Calculated properties

compound & space group & theory & V/N [Å^3/atom] \\
\hline
TiNiCo$_{2}$ & P4/mmm & PET-OMat-S (machine-learned potential) & 11.5 \\